Relaxed structures from a DFT study of W on Si's site at the Si core of the basal 90° Shockley partial in SiC (P63mc)

They can include metastable forms and reference structures, such as a clean host or a free molecule. Learned potentials proposed many of the starting structures, and made any amorphous part.

The defect in the dipole's cell (C448Si447W, net moment 2 μB), relaxed in r2SCAN:
896
Lattice="19.5527 -20.1928 -1.5565 17.7566 20.1928 1.5522 0 0 12.3107" pbc="T T T"
Si 8.975 -2.386 -0.185
C 8.891 -5.505 -0.063
C 17.582 -17.965 -0.013
Si 19.372 -17.342 -0.009
C 19.455 -15.449 -0.01
Si 15.938 -14.797 -0.011
Si 21.244 -14.823 -0.012
C 15.969 -12.907 -0.011
C 21.283 -12.92 -0.013
Si 14.204 -12.277 -0.011
Si 19.511 -12.288 -0.012
Si 24.853 -12.307 -0.021
C 14.204 -10.404 -0.012
C 19.52 -10.396 -0.012
C 24.866 -10.394 -0.016
Si 12.428 -9.792 -0.013
Si 17.741 -9.766 -0.011
Si 23.084 -9.753 -0.013
Si 28.434 -9.757 -0.018
C 12.411 -7.918 -0.019
C 17.719 -7.873 -0.01
C 23.076 -7.842 -0.011
C 28.446 -7.824 -0.012
Si 8.884 -7.354 -0.035
Si 14.17 -7.284 -0.012
Si 19.488 -7.24 -0.01
Si 24.857 -7.193 -0.01
Si 30.246 -7.214 -0.014
C 14.128 -5.407 -0.009
C 19.433 -5.35 -0.008
C 24.824 -5.28 -0.005
C 30.283 -5.307 -0.012
Si 10.645 -4.888 -0.019
Si 5.412 -4.812 -0.021
Si 15.872 -4.749 -0.007
Si 21.196 -4.704 -0.009
Si 32.104 -4.697 -0.008
Si 26.608 -4.603 0.043
C 10.653 -3.056 -0.009
C 5.495 -2.926 -0.019
C 15.77 -2.857 0.001
C 21.077 -2.808 -0.01
C 32.218 -2.793 -0.001
Si 13.986 -2.254 0.003
Si 3.796 -2.237 0.01
Si 19.257 -2.196 -0.005
Si 24.605 -2.093 0.025
Si 30.445 -2.127 -0.022
C 13.781 -0.367 0.027
C 19.046 -0.311 -0.001
C 36.018 -0.304 -0.005
C 4.059 -0.344 0.071
Si 5.935 0.244 0.122
Si 11.989 0.229 0.07
C 26.499 -2.669 0.179
Si 27.145 0.551 0.39
Si 9.405 0.204 1.201
C 8.074 -3.028 1.363
Si 25.057 0.543 1.415
C 8.966 2.096 1.412
C 20.234 -17.979 1.533
C 22.12 -15.464 1.529
C 16.806 -15.433 1.527
Si 18.584 -14.808 1.527
Si 23.92 -14.849 1.521
C 13.325 -12.885 1.528
C 18.623 -12.912 1.527
C 23.954 -12.936 1.52
Si 16.855 -12.283 1.527
Si 22.178 -12.294 1.525
C 11.548 -10.412 1.527
C 16.859 -10.399 1.527
C 22.191 -10.392 1.526
C 27.54 -10.405 1.52
Si 9.772 -9.808 1.524
Si 15.083 -9.778 1.527
Si 20.408 -9.761 1.527
Si 25.761 -9.75 1.524
C 9.765 -7.944 1.511
C 15.062 -7.895 1.526
C 20.39 -7.861 1.529
C 25.763 -7.827 1.527
Si 11.529 -7.326 1.526
Si 16.822 -7.257 1.529
Si 22.165 -7.223 1.529
Si 27.551 -7.184 1.532
C 6.259 -5.456 1.515
C 11.509 -5.465 1.529
C 16.77 -5.372 1.532
C 22.114 -5.329 1.531
C 27.561 -5.262 1.544
Si 8.032 -4.877 1.457
Si 13.241 -4.788 1.529
Si 18.523 -4.726 1.532
Si 23.885 -4.669 1.533
Si 29.393 -4.657 1.528
C 2.897 -2.871 1.541
C 13.166 -2.897 1.541
C 18.406 -2.832 1.535
C 23.75 -2.776 1.545
C 29.466 -2.759 1.526
Si 6.376 -2.357 1.526
Si 11.395 -2.311 1.526
Si 16.605 -2.216 1.542
Si 21.921 -2.171 1.538
Si 33.147 -2.177 1.535
C 21.675 -0.289 1.536
C 33.37 -0.283 1.504
Si 19.88 0.331 1.544
Si 35.169 0.336 1.526
Si 29.929 0.39 1.524
C 14.378 2.178 1.55
C 19.716 2.223 1.544
Si 5.183 2.798 1.544
Si 10.751 2.758 1.515
Si 16.149 2.822 1.546
Si 21.459 2.87 1.543
Si 31.857 2.89 1.544
C 5.249 4.699 1.535
C 10.686 4.661 1.53
C 16.065 4.713 1.542
C 21.39 4.753 1.547
C 31.92 4.777 1.544
Si 7.056 5.31 1.508
Si 12.468 5.316 1.539
Si 17.835 5.356 1.543
Si 28.423 5.456 1.549
C 7.077 7.232 1.526
C 12.443 7.227 1.54
C 17.797 7.251 1.543
C 23.116 7.286 1.549
C 28.424 7.321 1.543
Si 10.654 7.855 1.537
Si 16.013 7.869 1.543
Si 21.34 7.889 1.545
Si 26.649 7.915 1.549
C 10.659 9.773 1.541
C 16.009 9.764 1.543
C 21.329 9.767 1.543
C 26.644 9.776 1.539
Si 14.232 10.4 1.543
Si 19.559 10.397 1.543
Si 24.868 10.383 1.54
C 14.257 12.306 1.546
C 19.575 12.287 1.544
C 24.867 12.251 1.535
Si 16.046 12.928 1.546
Si 21.35 12.899 1.542
C 16.105 14.822 1.549
C 21.394 14.781 1.543
Si 17.9 15.449 1.549
Si 27.669 -2.078 1.635
C 11.154 -0.421 1.592
C 1.35 -0.316 1.551
C 16.385 -0.331 1.559
Si 3.156 0.304 1.567
Si 14.565 0.285 1.583
C 3.355 2.195 1.551
C 30.082 2.284 1.559
C 24.9 2.395 1.555
Si 26.655 2.997 1.608
C 26.66 4.851 1.577
Si 23.141 5.409 1.554
C 18.017 17.346 1.556
Si 16.271 17.993 1.553
C 28.154 -0.231 1.743
C 6.747 -0.522 1.758
C 8.279 -0.527 2.472
Si 8.81 -2.357 2.906
Si 8.883 -7.341 3.046
C 8.88 -5.48 3.02
Si 10.618 -4.832 3.049
Si 24.674 -2.116 3.046
C 30.823 -0.25 3.016
C 24.397 -0.234 3.007
Si 7.941 2.72 2.971
C 7.954 4.643 3.025
C 17.576 -17.965 3.066
Si 19.368 -17.341 3.069
C 19.453 -15.448 3.067
Si 15.949 -14.783 3.067
Si 21.241 -14.822 3.066
C 15.976 -12.899 3.067
C 21.282 -12.919 3.064
Si 14.207 -12.279 3.069
Si 19.51 -12.288 3.066
Si 24.855 -12.309 3.057
C 14.206 -10.406 3.067
C 19.519 -10.396 3.067
C 24.867 -10.396 3.062
Si 12.431 -9.797 3.065
Si 17.74 -9.768 3.067
Si 23.084 -9.754 3.065
Si 28.434 -9.759 3.062
C 12.417 -7.928 3.06
C 17.718 -7.875 3.068
C 23.076 -7.842 3.067
C 28.445 -7.829 3.07
Si 14.172 -7.285 3.063
Si 19.487 -7.242 3.068
Si 24.859 -7.195 3.067
Si 30.24 -7.207 3.073
C 14.131 -5.408 3.064
C 19.43 -5.352 3.071
C 24.831 -5.284 3.067
C 30.27 -5.29 3.081
Si 5.413 -4.818 3.065
Si 15.871 -4.747 3.07
Si 21.194 -4.707 3.07
Si 32.097 -4.7 3.073
Si 26.624 -4.617 3.076
C 5.501 -2.94 3.072
C 10.576 -2.937 3.056
C 15.766 -2.854 3.077
C 21.067 -2.815 3.074
C 32.196 -2.805 3.078
C 26.571 -2.687 3.091
Si 3.792 -2.247 3.08
Si 13.976 -2.248 3.085
Si 19.253 -2.198 3.076
Si 30.424 -2.114 3.068
C 13.695 -0.366 3.14
C 3.977 -0.349 3.11
C 19.035 -0.314 3.075
C 36.009 -0.302 3.076
Si 5.769 0.241 3.146
Si 0.51 0.322 3.094
Si 17.238 0.312 3.087
Si 22.541 0.363 3.053
Si 32.568 0.359 3.053
C 6.069 2.132 3.067
C 11.659 2.12 3.086
C 17.064 2.205 3.083
C 22.346 2.25 3.083
C 32.711 2.253 3.077
Si 2.489 2.832 3.092
Si 13.45 2.783 3.089
Si 18.818 2.845 3.08
Si 24.062 2.935 3.105
Si 34.486 2.87 3.077
Si 29.275 2.997 3.094
C 13.375 4.681 3.08
C 18.736 4.732 3.082
C 24.025 4.805 3.104
C 29.298 4.849 3.084
Si 9.758 5.28 3.064
Si 15.155 5.335 3.082
Si 20.496 5.376 3.084
Si 25.778 5.448 3.11
Si 31.069 5.434 3.082
C 9.758 7.209 3.074
C 15.122 7.238 3.082
C 20.461 7.264 3.084
C 25.767 7.313 3.093
Si 7.978 7.865 3.068
Si 13.333 7.859 3.081
Si 18.682 7.879 3.082
Si 23.992 7.906 3.087
Si 29.309 7.917 3.083
C 13.334 9.765 3.082
C 18.673 9.765 3.082
C 23.983 9.771 3.08
Si 11.556 10.416 3.082
Si 16.9 10.398 3.082
Si 22.212 10.391 3.081
C 11.576 12.336 3.087
C 16.923 12.296 3.084
C 22.219 12.271 3.08
Si 13.374 12.946 3.085
Si 18.704 12.918 3.084
Si 23.992 12.869 3.074
C 13.426 14.845 3.089
C 18.76 14.807 3.086
Si 20.545 15.428 3.084
Si 15.235 15.465 3.089
C 15.352 17.363 3.094
Si 18.921 17.979 3.095
Si 11.818 0.22 3.187
C 27.523 2.38 3.153
Si 27.875 0.57 3.45
Si 8.34 0.214 4.293
C 8.06 -3.007 4.496
Si 29.972 0.537 4.475
C 8.795 2.082 4.502
C 20.233 -17.978 4.607
Si 22.039 -17.358 4.61
C 22.12 -15.463 4.603
C 16.804 -15.436 4.606
Si 18.583 -14.81 4.607
Si 23.919 -14.847 4.596
C 13.321 -12.892 4.607
C 18.622 -12.913 4.606
C 23.953 -12.936 4.596
Si 16.856 -12.283 4.607
Si 22.178 -12.294 4.602
C 11.549 -10.412 4.604
C 16.859 -10.399 4.607
C 22.191 -10.393 4.603
C 27.539 -10.409 4.597
Si 9.773 -9.809 4.599
Si 15.083 -9.776 4.605
Si 20.408 -9.76 4.605
Si 25.761 -9.752 4.601
C 9.766 -7.946 4.584
C 15.06 -7.893 4.604
C 20.392 -7.859 4.606
C 25.762 -7.827 4.606
Si 11.528 -7.324 4.59
Si 16.821 -7.257 4.606
Si 22.168 -7.221 4.606
Si 27.547 -7.179 4.61
C 6.26 -5.462 4.597
C 11.507 -5.459 4.582
C 16.768 -5.372 4.609
C 22.122 -5.323 4.608
C 27.539 -5.246 4.621
Si 8.023 -4.868 4.556
Si 13.247 -4.799 4.603
Si 18.521 -4.726 4.61
Si 23.9 -4.666 4.605
Si 29.345 -4.607 4.606
C 2.901 -2.865 4.621
C 13.18 -2.919 4.613
C 18.402 -2.834 4.613
C 23.802 -2.764 4.599
C 29.345 -2.632 4.602
Si 11.414 -2.364 4.626
Si 6.38 -2.298 4.608
Si 16.604 -2.217 4.617
Si 21.94 -2.171 4.603
Si 33.139 -2.177 4.608
C 1.366 -0.316 4.641
C 16.398 -0.331 4.624
C 21.683 -0.291 4.582
C 33.366 -0.284 4.607
Si 14.59 0.287 4.641
Si 19.882 0.329 4.603
Si 35.165 0.336 4.617
Si 25.112 0.391 4.603
C 3.37 2.19 4.634
C 14.393 2.18 4.623
C 19.713 2.222 4.618
C 24.952 2.288 4.635
C 30.14 2.388 4.623
Si 10.681 2.685 4.598
Si 5.203 2.784 4.627
Si 16.156 2.825 4.621
Si 21.455 2.867 4.619
Si 31.891 2.934 4.619
C 10.653 4.62 4.609
C 5.256 4.689 4.615
C 16.069 4.714 4.62
C 21.388 4.753 4.623
C 31.94 4.806 4.62
Si 7.063 5.296 4.587
Si 12.451 5.296 4.616
Si 17.837 5.357 4.621
Si 23.136 5.419 4.629
Si 28.424 5.446 4.633
C 7.08 7.224 4.603
C 12.435 7.215 4.617
C 17.798 7.252 4.621
C 23.112 7.293 4.626
C 28.424 7.314 4.624
Si 10.652 7.854 4.614
Si 16.014 7.87 4.62
Si 21.338 7.892 4.623
Si 26.65 7.914 4.628
C 10.658 9.771 4.618
C 16.009 9.764 4.62
C 21.328 9.768 4.62
C 26.643 9.774 4.617
Si 14.233 10.402 4.62
Si 19.558 10.397 4.621
Si 24.869 10.385 4.618
C 14.258 12.308 4.623
C 19.574 12.286 4.622
C 24.868 12.255 4.612
Si 16.046 12.928 4.623
Si 21.349 12.898 4.62
C 16.106 14.822 4.626
C 21.393 14.779 4.621
Si 17.901 15.45 4.627
C 18.017 17.349 4.634
Si 16.269 17.994 4.632
Si 27.382 -2.06 4.671
C 6.596 -0.402 4.687
Si 3.184 0.299 4.667
Si 26.664 2.975 4.679
C 26.659 4.835 4.651
C 11.023 -0.534 4.836
C 26.889 -0.229 4.8
C 9.482 -0.555 5.513
Si 8.975 -2.386 5.971
C 17.581 -17.965 6.142
Si 19.372 -17.342 6.146
C 19.455 -15.449 6.145
Si 15.938 -14.798 6.145
Si 21.243 -14.823 6.144
C 15.969 -12.907 6.144
C 21.283 -12.92 6.142
Si 14.204 -12.278 6.145
Si 19.511 -12.288 6.143
Si 24.853 -12.308 6.135
C 14.203 -10.404 6.143
C 19.52 -10.396 6.144
C 24.866 -10.396 6.14
Si 12.428 -9.792 6.142
Si 17.741 -9.766 6.144
Si 23.083 -9.754 6.142
Si 28.435 -9.762 6.137
C 12.411 -7.918 6.137
C 17.719 -7.874 6.145
C 23.075 -7.843 6.145
C 28.446 -7.834 6.143
Si 8.884 -7.354 6.121
Si 14.17 -7.284 6.143
Si 19.487 -7.241 6.145
Si 24.858 -7.196 6.145
Si 30.24 -7.209 6.135
C 8.891 -5.505 6.093
C 14.128 -5.407 6.147
C 19.432 -5.351 6.147
C 30.269 -5.292 6.131
Si 10.645 -4.888 6.136
Si 5.413 -4.812 6.134
Si 15.871 -4.749 6.149
Si 21.195 -4.705 6.145
Si 32.091 -4.693 6.141
C 10.653 -3.056 6.146
C 5.496 -2.926 6.136
C 21.073 -2.81 6.141
C 32.177 -2.787 6.136
Si 19.255 -2.197 6.148
Si 30.388 -2.112 6.123
C 24.227 -0.258 6.106
C 36.018 -0.304 6.149
C 30.646 -0.22 6.082
Si 22.481 0.353 6.131
Si 32.501 0.369 6.126
C 11.686 2.121 6.141
Si 7.952 2.724 6.09
C 7.957 4.646 6.125
Si 9.758 5.283 6.144
Si 7.978 7.864 6.145
C 24.828 -5.283 6.15
Si 26.621 -4.62 6.178
C 15.769 -2.858 6.156
C 26.564 -2.688 6.227
Si 13.985 -2.254 6.159
Si 3.797 -2.237 6.166
Si 24.634 -2.113 6.165
C 13.78 -0.367 6.183
C 4.059 -0.344 6.226
C 19.046 -0.312 6.153
Si 11.988 0.229 6.226
Si 0.505 0.323 6.167
Si 17.233 0.311 6.166
C 6.1 2.142 6.183
C 17.062 2.204 6.163
C 22.339 2.248 6.153
C 32.699 2.254 6.156
C 27.51 2.356 6.23
Si 13.462 2.794 6.153
Si 18.818 2.842 6.159
Si 24.059 2.937 6.157
Si 29.266 2.944 6.178
Si 34.482 2.866 6.159
C 13.38 4.688 6.155
C 18.736 4.73 6.16
C 24.023 4.805 6.16
C 29.291 4.817 6.17
Si 15.158 5.338 6.157
Si 20.496 5.375 6.161
Si 25.779 5.443 6.183
Si 31.062 5.422 6.161
C 9.758 7.21 6.151
C 15.123 7.239 6.158
C 20.461 7.263 6.161
C 25.767 7.31 6.169
Si 13.334 7.858 6.155
Si 18.682 7.878 6.16
Si 23.992 7.905 6.164
Si 29.309 7.918 6.161
C 13.335 9.763 6.157
C 18.673 9.765 6.16
C 23.984 9.771 6.158
Si 11.558 10.412 6.157
Si 16.901 10.398 6.16
Si 22.212 10.391 6.159
C 11.579 12.33 6.16
C 16.924 12.296 6.161
C 22.219 12.27 6.158
Si 13.375 12.945 6.162
Si 18.704 12.918 6.161
Si 23.993 12.866 6.153
C 13.427 14.845 6.165
C 18.761 14.808 6.163
Si 20.546 15.43 6.163
Si 15.234 15.464 6.165
C 15.347 17.363 6.168
Si 18.925 17.98 6.174
Si 5.935 0.244 6.277
Si 27.162 0.541 6.529
Si 9.405 0.204 7.356
C 8.074 -3.028 7.518
Si 8.032 -4.877 7.613
Si 25.068 0.54 7.564
C 8.966 2.096 7.568
C 20.234 -17.98 7.688
C 22.12 -15.465 7.684
C 16.806 -15.434 7.683
Si 18.584 -14.809 7.683
Si 23.92 -14.849 7.677
C 13.324 -12.887 7.684
C 18.622 -12.913 7.682
C 23.954 -12.937 7.676
Si 16.855 -12.283 7.682
Si 22.178 -12.294 7.68
C 11.548 -10.413 7.682
C 16.859 -10.4 7.682
C 22.19 -10.394 7.681
C 27.541 -10.406 7.677
Si 9.772 -9.809 7.68
Si 15.083 -9.778 7.682
Si 20.407 -9.762 7.683
Si 25.761 -9.753 7.679
C 9.765 -7.944 7.667
C 15.062 -7.895 7.681
C 20.389 -7.862 7.684
C 25.763 -7.83 7.683
Si 11.529 -7.326 7.681
Si 16.822 -7.258 7.684
Si 22.165 -7.225 7.684
Si 27.553 -7.191 7.684
C 6.259 -5.456 7.671
C 11.509 -5.465 7.684
C 16.769 -5.372 7.687
C 22.113 -5.33 7.685
C 27.563 -5.274 7.692
Si 13.241 -4.788 7.685
Si 18.523 -4.726 7.687
Si 23.884 -4.673 7.685
Si 29.395 -4.663 7.685
C 2.897 -2.871 7.696
C 13.166 -2.897 7.697
C 18.406 -2.833 7.689
C 23.75 -2.779 7.68
C 29.47 -2.765 7.687
Si 6.376 -2.358 7.681
Si 11.395 -2.311 7.681
Si 16.605 -2.217 7.697
Si 21.921 -2.173 7.683
Si 33.147 -2.177 7.672
Si 27.673 -2.091 7.723
C 11.154 -0.421 7.747
C 1.35 -0.316 7.706
C 16.385 -0.331 7.714
C 21.679 -0.29 7.684
C 33.368 -0.283 7.656
Si 3.156 0.304 7.723
Si 14.565 0.285 7.738
Si 19.882 0.33 7.695
Si 35.168 0.336 7.679
Si 29.926 0.389 7.683
C 3.355 2.195 7.706
C 14.378 2.178 7.705
C 19.717 2.222 7.697
C 30.081 2.283 7.716
C 24.903 2.391 7.71
Si 5.183 2.798 7.699
Si 10.751 2.758 7.67
Si 16.149 2.822 7.701
Si 21.46 2.868 7.695
Si 31.856 2.89 7.701
C 5.249 4.699 7.69
C 10.686 4.66 7.685
C 16.064 4.712 7.698
C 21.391 4.752 7.701
C 26.661 4.846 7.732
C 31.919 4.776 7.699
Si 7.056 5.309 7.663
Si 12.468 5.315 7.694
Si 17.835 5.356 7.698
Si 23.142 5.408 7.706
Si 28.424 5.454 7.706
C 7.077 7.232 7.681
C 12.443 7.226 7.695
C 17.797 7.251 7.698
C 23.116 7.286 7.703
C 28.425 7.319 7.699
Si 10.655 7.853 7.691
Si 16.013 7.869 7.698
Si 21.34 7.889 7.7
Si 26.65 7.915 7.705
C 10.659 9.77 7.695
C 16.009 9.763 7.698
C 21.329 9.766 7.698
C 26.644 9.776 7.694
Si 14.232 10.399 7.697
Si 19.559 10.396 7.699
Si 24.868 10.383 7.696
C 14.258 12.305 7.699
C 19.575 12.287 7.699
C 24.867 12.251 7.69
Si 16.046 12.927 7.7
Si 21.35 12.899 7.697
C 16.106 14.821 7.701
C 21.394 14.781 7.698
Si 17.901 15.449 7.703
C 18.018 17.345 7.708
Si 16.272 17.993 7.703
Si 26.658 2.991 7.762
C 6.747 -0.522 7.913
C 28.152 -0.241 7.89
C 8.279 -0.527 8.627
C 26.505 -2.716 9.124
Si 8.81 -2.358 9.061
Si 7.941 2.72 9.127
C 17.577 -17.966 9.221
Si 19.368 -17.341 9.225
C 19.453 -15.448 9.222
Si 15.947 -14.786 9.223
Si 21.241 -14.822 9.221
C 15.975 -12.9 9.223
C 21.282 -12.919 9.219
Si 14.207 -12.28 9.224
Si 19.51 -12.288 9.221
Si 24.855 -12.309 9.213
C 14.206 -10.407 9.222
C 19.519 -10.396 9.222
C 24.867 -10.395 9.219
Si 12.431 -9.797 9.22
Si 17.74 -9.768 9.222
Si 23.083 -9.756 9.22
Si 28.434 -9.758 9.219
C 12.417 -7.928 9.215
C 17.718 -7.875 9.223
C 23.074 -7.846 9.223
C 28.447 -7.826 9.227
Si 8.883 -7.341 9.201
Si 14.172 -7.285 9.219
Si 19.487 -7.242 9.223
Si 24.855 -7.2 9.221
Si 30.247 -7.216 9.223
C 8.88 -5.48 9.175
C 14.131 -5.408 9.22
C 19.431 -5.352 9.226
C 24.821 -5.294 9.222
C 30.286 -5.31 9.224
Si 5.413 -4.818 9.22
Si 10.618 -4.832 9.205
Si 15.871 -4.747 9.226
Si 21.194 -4.706 9.224
Si 32.111 -4.705 9.221
Si 26.606 -4.631 9.201
C 5.501 -2.94 9.228
C 10.576 -2.937 9.211
C 15.767 -2.854 9.233
C 21.07 -2.814 9.225
C 32.239 -2.812 9.214
Si 3.791 -2.247 9.235
Si 13.977 -2.248 9.241
Si 19.255 -2.198 9.229
Si 24.645 -2.107 9.185
Si 30.484 -2.132 9.211
C 19.037 -0.314 9.228
C 30.823 -0.257 9.172
C 36.008 -0.303 9.23
C 24.385 -0.226 9.158
Si 0.51 0.321 9.248
Si 17.239 0.312 9.241
Si 22.535 0.366 9.203
Si 32.568 0.357 9.208
C 6.069 2.132 9.222
C 11.659 2.12 9.241
C 17.064 2.205 9.237
C 22.342 2.252 9.237
C 32.711 2.251 9.233
Si 2.489 2.832 9.248
Si 13.45 2.782 9.245
Si 18.818 2.845 9.234
Si 34.486 2.869 9.232
C 7.954 4.643 9.181
C 13.375 4.681 9.236
C 18.737 4.732 9.236
C 29.297 4.844 9.24
Si 9.758 5.28 9.22
Si 15.155 5.335 9.237
Si 20.496 5.376 9.238
Si 31.067 5.431 9.238
C 9.758 7.209 9.229
C 15.122 7.238 9.237
C 20.461 7.264 9.238
C 25.768 7.312 9.247
Si 7.978 7.865 9.224
Si 13.334 7.859 9.236
Si 18.682 7.879 9.237
Si 23.992 7.905 9.242
Si 29.309 7.916 9.239
C 13.335 9.764 9.237
C 18.673 9.765 9.237
C 23.983 9.771 9.236
Si 11.557 10.415 9.233
Si 16.9 10.398 9.237
Si 22.212 10.391 9.236
C 11.576 12.335 9.234
C 16.923 12.296 9.238
C 22.219 12.271 9.235
Si 13.374 12.946 9.235
Si 18.704 12.918 9.239
Si 23.992 12.868 9.229
C 13.427 14.844 9.233
C 18.76 14.807 9.241
Si 20.545 15.428 9.239
Si 15.235 15.465 9.238
C 15.352 17.363 9.236
Si 18.921 17.979 9.249
C 13.695 -0.366 9.295
C 3.976 -0.349 9.265
Si 5.768 0.241 9.301
Si 11.818 0.22 9.342
C 27.522 2.371 9.307
Si 24.058 2.94 9.256
Si 29.272 2.989 9.252
C 24.023 4.808 9.256
Si 25.778 5.446 9.264
Si 27.854 0.544 9.617
Si 8.34 0.214 10.448
Si 29.961 0.515 10.635
C 9.766 -7.946 10.74
Si 11.528 -7.324 10.745
C 11.507 -5.459 10.737
Si 8.023 -4.868 10.711
C 8.06 -3.007 10.651
C 29.549 -2.719 10.749
C 21.678 -0.288 10.737
C 8.795 2.082 10.658
Si 7.063 5.296 10.742
C 20.233 -17.978 10.762
Si 22.039 -17.358 10.766
C 22.12 -15.463 10.758
C 16.804 -15.436 10.762
Si 18.583 -14.81 10.762
Si 23.919 -14.847 10.751
C 13.321 -12.893 10.763
C 18.622 -12.914 10.761
C 23.953 -12.936 10.752
Si 16.855 -12.283 10.762
Si 22.178 -12.294 10.757
C 11.549 -10.412 10.759
C 16.859 -10.399 10.762
C 22.19 -10.393 10.759
C 27.54 -10.407 10.753
Si 9.773 -9.809 10.754
Si 15.083 -9.776 10.76
Si 20.408 -9.76 10.76
Si 25.763 -9.748 10.757
C 15.061 -7.892 10.76
C 20.391 -7.859 10.762
C 25.765 -7.82 10.761
Si 16.822 -7.257 10.762
Si 22.168 -7.221 10.761
Si 27.55 -7.165 10.766
C 6.26 -5.462 10.752
C 16.769 -5.372 10.764
C 22.122 -5.322 10.763
C 27.547 -5.199 10.774
Si 13.247 -4.799 10.759
Si 18.522 -4.726 10.765
Si 23.898 -4.663 10.761
Si 29.405 -4.629 10.76
C 2.899 -2.865 10.776
C 13.181 -2.919 10.768
C 18.405 -2.833 10.768
C 23.798 -2.758 10.754
Si 11.415 -2.364 10.781
Si 6.38 -2.298 10.764
Si 16.606 -2.217 10.772
Si 21.937 -2.168 10.758
Si 33.155 -2.18 10.763
W 27.498 -2.13 10.8
C 6.595 -0.402 10.843
C 1.365 -0.317 10.796
C 16.399 -0.331 10.779
C 33.37 -0.286 10.762
Si 3.184 0.299 10.822
Si 14.591 0.287 10.796
Si 19.88 0.33 10.758
Si 35.166 0.336 10.772
Si 25.07 0.417 10.763
C 3.369 2.19 10.79
C 14.394 2.18 10.778
C 19.711 2.223 10.773
C 24.935 2.306 10.79
C 30.135 2.373 10.78
Si 10.681 2.685 10.754
Si 5.203 2.784 10.783
Si 16.157 2.825 10.776
Si 21.452 2.87 10.774
Si 31.887 2.927 10.774
Si 26.659 2.969 10.834
C 10.653 4.62 10.765
C 5.256 4.689 10.77
C 16.069 4.714 10.775
C 21.387 4.755 10.777
C 26.657 4.832 10.806
C 31.937 4.802 10.775
Si 12.451 5.296 10.771
Si 17.837 5.357 10.776
Si 23.135 5.421 10.784
Si 28.422 5.443 10.788
C 7.08 7.224 10.759
C 12.435 7.215 10.772
C 17.799 7.252 10.776
C 23.112 7.294 10.78
C 28.424 7.313 10.779
Si 10.652 7.855 10.769
Si 16.014 7.87 10.775
Si 21.337 7.892 10.778
Si 26.65 7.914 10.783
C 10.659 9.773 10.772
C 16.009 9.764 10.775
C 21.327 9.768 10.776
C 26.643 9.774 10.772
Si 14.232 10.402 10.775
Si 19.558 10.397 10.776
Si 24.869 10.385 10.773
C 14.257 12.309 10.776
C 19.574 12.287 10.777
C 24.868 12.255 10.767
Si 16.046 12.929 10.777
Si 21.349 12.898 10.775
C 16.105 14.823 10.778
C 21.393 14.779 10.776
Si 17.9 15.451 10.78
C 18.016 17.349 10.786
Si 16.268 17.994 10.782
C 11.023 -0.534 10.991
C 26.815 -0.175 10.978
C 9.482 -0.555 11.668
C 30.655 -0.229 12.24
Si 7.952 2.724 12.245
C 24.202 -0.244 12.271
Si 0.505 0.323 12.323
Si 17.233 0.312 12.322
Si 22.464 0.361 12.291
Si 32.505 0.366 12.281
C 6.1 2.142 12.338
C 11.686 2.121 12.297
C 17.062 2.204 12.318
C 22.331 2.254 12.31
C 32.7 2.252 12.312
Si 13.462 2.795 12.308
Si 18.818 2.842 12.315
Si 24.051 2.945 12.314
Si 29.263 2.942 12.333
Si 34.482 2.866 12.314
C 7.957 4.647 12.28
C 13.38 4.688 12.311
C 18.737 4.73 12.316
C 24.02 4.811 12.318
C 29.291 4.816 12.325
Si 9.758 5.284 12.299
Si 15.158 5.338 12.312
Si 20.496 5.375 12.317
Si 25.778 5.444 12.338
Si 31.061 5.421 12.316
C 9.759 7.212 12.306
C 15.123 7.239 12.313
C 20.461 7.264 12.317
C 25.767 7.31 12.324
Si 7.978 7.865 12.301
Si 13.334 7.858 12.31
Si 18.682 7.879 12.316
Si 23.992 7.905 12.319
Si 29.309 7.917 12.316
C 13.336 9.763 12.312
C 18.673 9.765 12.315
C 23.984 9.771 12.313
Si 11.559 10.412 12.312
Si 16.9 10.398 12.315
Si 22.212 10.391 12.314
C 11.581 12.327 12.316
C 16.922 12.297 12.316
C 22.219 12.27 12.313
Si 13.376 12.944 12.318
Si 18.703 12.919 12.316
Si 23.993 12.866 12.308
C 13.431 14.843 12.321
C 18.76 14.809 12.319
Si 20.545 15.43 12.318
Si 15.238 15.464 12.32
C 15.357 17.361 12.324
Si 18.922 17.98 12.33
C 27.506 2.362 12.392
